Simulation summary

When Ti_{Co} in α-Co is calculated with RPBE, the local moment on the solute is -0.7 μB and the change in the total moment from the defect is -4.5 μB.